Compound & System & Functional & Remark & Intrinsic activation energy of the surface step, from the adsorbed reactant [eV] \\
\hline
PF$_3$(ads) → PF$_2$(ads) + F(ads) on Al-terminated RuAl(100) & - & RPBE//rev-vdW-DF2 & an adsorbate has partly split; the saddle has no imaginary mode on a rigid slab & 0.01 \\
elementary step *SiOC(CH$_3$)(CHC(CH$_3$)(O)) → *acac + *Si over Cu(111) & acac: acetylacetonate & RPBE//rev-vdW-DF2 & - & 1.03 \\
breakdown of CCHCCHCO already adsorbed on nickel (111) into CHCCHC* and CO* & - & RPBE//rev-vdW-DF2 & - & 0.63 \\
the reaction Rh(C2H4)(acac)* → Rh(acac)* + C2H4* on Rh(111) & acac: acetylacetonate & RPBE//rev-vdW-DF2 & the saddle has no imaginary mode on a rigid slab & 0.13 \\
Zn(C$_2$H$_5$)$_2$F(ads) → Zn(C$_2$H$_5$)$_2$(ads) + F(ads) on the Ru(0001) surface & - & optB88-vdW//rev-vdW-DF2 & the same calculation in rev-vdW-DF2 missed its lab check; only an estimate, as no saddle converged; a reactant or product has no intact minimum; further bonds break past the saddle & 0.07 \\
nitrogen loss from adsorbed CH$_3$N (CH$_3$N* → CH$_3$* + N*) on the Si/Ti-terminated C54-TiSi$_2$(131) slab with bulk axes a < b < c & - & rev-vdW-DF2 & this method missed its lab check & 1.54 \\
reaction Si2H6* → 2 SiH3* on Mo/Si-terminated tetragonal MoSi2(110) & - & optB88-vdW//rev-vdW-DF2 & the same calculation in rev-vdW-DF2 missed its lab check; an adsorbate has partly split; it probably has a faster way to split & 0.36 \\
CH$_2$NC* → CH$_2$* + CN* on Ni/Si-terminated NiSi(111) & - & rev-vdW-DF2 & this method missed its lab check; the surface itself rearranges & 1.51 \\